## WMoP2I2 (Pmc21), at 1 GPa
rev-vdW-DF2 results
near-Fermi-level density of states (DOS, window half-width ≈ 0.4 eV): 0.597 states/eV per atom